DFT results

gaseous SiMe3(acac), name: (acetylacetonato)trimethylsilane
functional: ωB97X-D3(BJ)
largest C-Si-O angle: 142 degrees
O-Si-O angle: 39 degrees